DFT results

DFT-r2SCAN predicts that the (100) surface of Mg₆AuZn (I4/mmm) (film thickness 6.8 Å) has a vacuum work function of 3.87 eV.
DFT-r2SCAN gives the (101̄0) surface of Y₃Rh₂NiIn₃ (P6̄2m) (film thickness 12.8 Å) a vacuum work function of 3.35 eV.
DFT-PBEsol gives the (110) surface of Fe₅WSi₄ (P4/mmm) (film thickness 7.7 Å) a vacuum work function of 4.93 eV.
DFT-PBEsol gives the (112̄0) surface of tin ditelluride (P3̄m1) (film thickness 10.7 Å) a vacuum work function of 4.73 eV.